Relaxed structures from a DFT study of Ir on In's site in InAl3P4 (P-43m)

They can include metastable forms and reference structures, such as a clean host or a free molecule. Learned potentials proposed many of the starting structures, and made any amorphous part.

A periodic cell (Al18In5IrP24, charge -1, net moment 3 μB), relaxed in DD-RSH-CAM:
48
Lattice="-5.5794 -5.5794 5.5794 -5.5794 5.5794 5.5794 -5.5794 0 -11.1589" pbc="T T T"
P -7.052 1.472 -7.039
Al -8.415 -2.828 -5.58
In -5.589 0.005 -5.588
Al -8.409 2.832 -5.603
P -9.805 -4.219 -4.228
P -7.054 -1.47 -4.137
P -9.702 1.464 -4.129
Al -11.157 -2.83 -2.838
Al -5.586 -2.786 -2.791
Al -8.373 0 -2.798
Al -11.177 2.831 -2.835
Al -2.743 0.02 -2.748
P -7.05 -4.131 -1.471
P -9.706 -1.476 -1.479
P -4.113 -1.459 -1.463
P -12.618 1.475 -1.478
P -7.03 1.453 -1.455
P -9.703 4.126 -1.467
Al -8.368 -2.789 -0.001
In -11.168 -0.002 -0.026
In -5.56 -0.002 0.017
Al -8.367 2.8 -0.003
P -1.352 -1.349 1.352
P -9.688 -4.132 1.465
P -12.62 -1.455 1.454
P -7.026 -1.472 1.471
P -9.704 1.454 1.451
P -4.117 1.477 1.475
P -7.033 4.128 1.461
Al -13.992 0.019 2.742
Al -2.747 -0.011 2.747
Al -11.152 -2.785 2.784
Al -5.579 -2.83 2.831
Al -8.363 -0.001 2.792
Al -5.559 2.832 2.83
P -9.682 -1.472 4.129
P -4.105 -1.451 4.104
P -7.037 1.466 4.122
P -6.93 -4.219 4.223
Ir -5.578 -5.575 5.576
Al -8.319 -2.829 5.574
In -11.147 0.004 5.577
In -5.579 -0.01 5.574
Al -8.327 2.831 5.6
P -7.051 -1.449 7.05
P -9.687 1.471 7.033
Al -8.409 -0.009 8.405
P -9.803 -1.349 9.801

A periodic cell (Al18In5IrP24, charge -2, net moment 2 μB), relaxed in DD-RSH-CAM:
48
Lattice="-5.5794 -5.5794 5.5794 -5.5794 5.5794 5.5794 -5.5794 0 -11.1589" pbc="T T T"
P -7.049 1.476 -7.039
Al -8.443 -2.867 -5.561
In -5.589 0.007 -5.593
Al -8.406 2.859 -5.629
P -9.859 -4.283 -4.289
P -7.064 -1.467 -4.144
P -9.706 1.496 -4.135
Al -11.137 -2.87 -2.875
Al -5.593 -2.774 -2.789
Al -8.383 0.015 -2.81
Al -11.205 2.869 -2.849
Al -2.719 0.047 -2.716
P -7.056 -4.129 -1.473
P -9.71 -1.477 -1.49
P -4.113 -1.452 -1.465
P -12.611 1.483 -1.482
P -7.031 1.458 -1.457
P -9.697 4.133 -1.476
P -15.299 -1.317 -1.425
Al -8.367 -2.776 0
In -11.169 0.001 -0.034
In -5.56 -0.001 0.023
Al -8.369 2.809 -0.003
P -1.422 -1.301 1.41
P -9.684 -4.131 1.468
P -7.021 -1.474 1.484
P -12.618 -1.447 1.456
P -9.705 1.46 1.454
P -4.125 1.481 1.479
P -7.041 4.134 1.469
Al -14.017 0.046 2.71
Al -11.145 -2.774 2.782
Al -8.354 0.013 2.805
Al -2.79 -0.014 2.787
Al -5.534 2.866 2.841
Al -5.601 -2.873 2.87
P -9.676 -1.467 4.139
P -4.129 -1.469 4.128
P -7.034 1.497 4.13
P -6.881 -4.281 4.288
Al -8.296 -2.864 5.557
In -11.149 0.009 5.585
In -5.578 -0.003 5.574
Al -8.325 2.864 5.629
Ir -5.57 5.417 5.566
P -7.027 -1.466 7.024
P -9.686 1.477 7.032
Al -8.365 -0.009 8.365

A periodic cell (Al18In5IrP24, charge -4), relaxed in DD-RSH-CAM:
48
Lattice="-5.5794 -5.5794 5.5794 -5.5794 5.5794 5.5794 -5.5794 0 -11.1589" pbc="T T T"
P -7.066 1.448 -7.074
Al -8.459 2.838 -5.676
In -5.6 0.009 -5.615
Al -8.487 -2.885 -5.544
P -9.858 -4.268 -4.258
P -7.061 -1.464 -4.147
P -9.725 1.467 -4.143
Al -11.141 -2.881 -2.892
Al -11.257 2.835 -2.87
Al -5.599 -2.77 -2.781
Al -8.399 0.005 -2.817
Al -2.703 0.049 -2.715
P -7.065 -4.127 -1.462
P -9.73 -1.467 -1.477
P -4.097 -1.471 -1.463
P -12.658 1.449 -1.466
P -7.039 1.456 -1.468
P -9.721 4.105 -1.489
Al -8.38 -2.764 -0.001
In -11.204 -0.01 -0.021
In -5.551 -0.008 0.001
Al -8.38 2.807 -0.01
P -12.662 -1.467 1.442
P -4.098 1.45 1.449
P -9.703 -4.132 1.452
P -7.02 -1.462 1.463
P -9.72 1.457 1.451
P -7.039 4.104 1.471
Al -2.711 -0.082 2.686
Al -14.054 0.05 2.696
Al -11.165 -2.767 2.763
Al -8.363 0.003 2.798
Al -5.614 -2.885 2.877
Al -5.506 2.828 2.851
P -9.702 -1.465 4.13
P -4.106 -1.475 4.091
P -7.044 1.469 4.127
P -6.901 -4.267 4.241
P -4.28 4.239 4.247
Al -8.271 -2.881 5.526
In -5.59 -0.057 5.567
In -11.165 0.009 5.595
Ir -5.583 5.574 5.563
Al -8.3 2.843 5.662
P -6.889 4.251 6.883
P -7.07 -1.472 7.05
P -9.694 1.447 7.054
Al -8.467 -0.078 8.454

A periodic cell (Al18In5IrP24, charge -3, net moment 1 μB), relaxed in DD-RSH-CAM:
48
Lattice="-5.5794 -5.5794 5.5794 -5.5794 5.5794 5.5794 -5.5794 0 -11.1589" pbc="T T T"
P -6.92 -1.268 -9.796
P -9.691 -1.482 -7.031
P -7.078 1.482 -7.041
Ir -11.148 -5.57 -5.574
In -11.151 -0.021 -5.575
In -5.611 0.02 -5.601
Al -8.434 2.893 -5.636
Al -8.457 -2.896 -5.538
P -9.798 -4.3 -4.202
P -12.611 -1.478 -4.116
P -7.066 -1.464 -4.14
P -9.706 1.5 -4.131
Al -11.129 -2.89 -2.866
Al -11.215 2.883 -2.85
Al -5.591 -2.759 -2.771
Al -8.383 0.022 -2.805
Al -2.74 0.051 -2.751
Al -13.972 -0.045 -2.743
P -9.712 -1.465 -1.481
P -4.105 -1.443 -1.456
P -12.614 1.478 -1.474
P -7.025 1.469 -1.455
P -9.7 4.132 -1.456
P -7.023 -4.114 -1.426
P -15.38 -1.271 -1.354
Al -8.361 -2.752 0.011
In -11.168 0.01 -0.019
In -5.552 0.011 0.03
Al -8.364 2.813 0.006
P -9.705 -4.116 1.445
P -7.005 -1.462 1.496
P -12.619 -1.439 1.466
P -9.701 1.469 1.471
P -4.111 1.48 1.488
P -7.028 4.13 1.468
Al -11.139 -2.76 2.783
Al -8.342 0.02 2.818
Al -2.753 -0.048 2.753
Al -13.983 0.052 2.766
Al -5.593 -2.895 2.88
Al -5.512 2.884 2.864
P -9.662 -1.468 4.149
P -7.022 1.5 4.145
P -6.924 -4.302 4.218
Al -8.267 -2.894 5.551
In -11.116 0.016 5.61
Al -8.29 2.894 5.651
P -9.649 1.48 7.049

A periodic cell (Al18In5IrP24), relaxed in DD-RSH-CAM:
48
Lattice="-5.5794 -5.5794 5.5794 -5.5794 5.5794 5.5794 -5.5794 0 -11.1589" pbc="T T T"
P -7.05 1.476 -7.023
Al -8.41 -2.865 -5.621
In -5.586 -0.003 -5.567
Al -8.358 2.872 -5.598
P -9.87 -4.343 -4.357
P -12.584 -1.466 -4.151
P -7.089 -1.491 -4.155
P -9.698 1.518 -4.151
Al -11.168 -2.887 -2.882
Al -13.868 0.042 -2.856
Al -11.156 2.91 -2.862
Al -5.603 -2.797 -2.815
Al -8.385 0.011 -2.819
Al -2.764 -0.016 -2.713
P -7.067 -4.138 -1.499
P -9.698 -1.519 -1.527
P -4.174 -1.453 -1.452
P -12.571 1.514 -1.529
P -9.688 4.151 -1.465
P -15.23 -1.23 -1.432
P -7.038 1.44 -1.446
In -11.135 -0.001 -0.077
Al -8.37 -2.805 -0.001
Al -8.365 2.799 -0.001
In -5.598 -0.006 0.067
P -12.563 -1.446 1.444
P -1.479 -1.199 1.413
P -9.698 1.442 1.442
P -9.673 -4.139 1.497
P -7.04 -1.518 1.523
P -4.171 1.51 1.524
P -7.043 4.159 1.459
Al -13.975 -0.016 2.709
Al -11.139 -2.794 2.808
Al -8.353 0.012 2.815
Al -2.862 0.041 2.846
Al -5.572 -2.887 2.878
Al -5.583 2.906 2.854
P -9.65 -1.491 4.147
P -4.146 -1.471 4.141
P -7.039 1.519 4.149
P -6.888 -4.332 4.36
Al -8.336 -2.856 5.621
In -11.143 0.004 5.558
In -5.574 0.026 5.573
Al -8.367 2.884 5.598
Ir -5.57 5.378 5.555
P -9.682 1.483 7.022

A periodic cell (Al18In5IrP24, charge -2), relaxed in DD-RSH-CAM:
48
Lattice="-5.5794 -5.5794 5.5794 -5.5794 5.5794 5.5794 -5.5794 0 -11.1589" pbc="T T T"
P -6.959 -1.169 -9.759
P -9.717 -1.518 -7.004
P -7.108 1.508 -7.02
Ir -11.147 -5.562 -5.575
In -11.149 -0.001 -5.577
In -5.642 0.012 -5.604
Al -8.431 2.948 -5.616
Al -8.442 -2.936 -5.549
P -9.756 -4.388 -4.166
P -12.578 -1.514 -4.145
P -7.09 -1.485 -4.144
P -9.711 1.531 -4.14
Al -11.129 -2.929 -2.86
Al -11.192 2.937 -2.853
Al -5.593 -2.77 -2.783
Al -13.898 -0.019 -2.812
Al -8.391 0.027 -2.818
Al -2.8 0.023 -2.815
P -9.705 -1.485 -1.504
P -4.133 -1.432 -1.465
P -12.582 1.497 -1.507
P -7.026 1.456 -1.458
P -6.993 -4.113 -1.408
P -15.336 -1.17 -1.391
P -9.69 4.14 -1.433
Al -8.359 -2.76 0.008
In -11.147 0.013 -0.04
In -5.566 0.012 0.049
Al -8.359 2.796 0.006
P -9.729 -4.115 1.42
P -7.027 4.142 1.444
P -7.009 -1.483 1.516
P -12.586 -1.429 1.472
P -9.691 1.457 1.472
P -4.136 1.5 1.518
Al -11.13 -2.769 2.791
Al -13.918 0.023 2.825
Al -8.327 0.026 2.83
Al -2.82 -0.02 2.82
Al -5.589 -2.931 2.871
Al -5.528 2.937 2.865
P -6.964 -4.389 4.18
P -9.63 -1.488 4.152
P -7.011 1.534 4.152
Al -8.275 -2.933 5.558
In -11.078 0.011 5.608
Al -8.29 2.949 5.628
P -9.613 1.506 7.028

A periodic cell (Al18In5IrP24, charge -1, net moment 1 μB), relaxed in DD-RSH-CAM:
48
Lattice="-5.5794 -5.5794 5.5794 -5.5794 5.5794 5.5794 -5.5794 0 -11.1589" pbc="T T T"
P -7.029 -1.185 -9.707
Al -8.43 0.026 -8.295
P -9.725 -1.493 -6.999
P -7.075 1.509 -7.006
Al -8.432 -2.899 -5.568
In -11.149 0.023 -5.577
In -5.611 0.013 -5.577
Al -8.401 2.92 -5.599
Ir -11.143 5.409 -5.583
P -9.832 -4.362 -4.256
P -12.572 -1.489 -4.15
P -7.084 -1.483 -4.144
P -9.704 1.529 -4.133
Al -11.139 -2.898 -2.86
Al -13.867 0.028 -2.855
Al -5.594 -2.776 -2.79
Al -8.384 0.022 -2.811
Al -2.758 0.018 -2.754
Al -11.176 2.925 -2.844
P -7.032 -4.124 -1.453
P -9.702 -1.491 -1.502
P -4.138 -1.435 -1.46
P -15.259 -1.203 -1.452
P -12.576 1.51 -1.505
P -7.027 1.456 -1.452
P -9.688 4.15 -1.442
Al -8.36 -2.777 0.008
In -11.142 0.013 -0.042
Al -8.359 2.802 0.005
In -5.572 0.01 0.051
P -9.69 -4.126 1.466
P -7.013 -1.492 1.515
P -12.581 -1.431 1.469
P -9.691 1.458 1.466
P -4.144 1.508 1.518
P -7.031 4.152 1.452
Al -11.128 -2.775 2.801
Al -13.962 0.018 2.765
Al -8.335 0.02 2.821
Al -5.58 -2.903 2.873
Al -5.546 2.922 2.852
P -7.019 1.53 4.144
P -9.636 -1.483 4.154
P -6.896 -4.362 4.275
Al -8.29 -2.896 5.582
In -11.108 0.014 5.584
Al -8.313 2.924 5.612
P -9.643 1.51 7.016
